{"compound": "3C-carborundum", "system": "interstitial carbon, 3C polytype, charge +1, spin 1/2, about D2 symmetry, nucleus: C with 4 Si at 1.86 to 1.89 Å, 5.76 Å from the atom with the most spin, mean of 4 alike", "method": "r²SCAN on HSE06 geometries", "net spin within the atom's Voronoi cell [electrons]": 0.005}
{"compound": "elemental silicon", "system": "osmium in an interstitial position, charge -1, spin 1/2, about D2d symmetry, nucleus: Si with 4 Si at 2.35 to 2.36 Å, 5.95 Å from the atom with the most spin, mean of 8 alike", "method": "DD-PBE0 on HSE06 geometries", "net spin within the atom's Voronoi cell [electrons]": 0.006}
{"compound": "HfO2", "space_group": "Pca21", "system": "F on O's site, charge 0, spin 1/2, on the O site with 3 Hf at a mean 2.10 Å, about C1 symmetry, nucleus: Hf with 7 O at 2.03 to 2.27 Å, 5.77 Å from the atom with the most spin", "method": "HSE06", "remark": "this charge is never the stable one; the electron may be partly the host's own", "net spin within the atom's Voronoi cell [electrons]": 0.004, "d-orbital spin population in the atom's PAW sphere [electrons]": 0.003}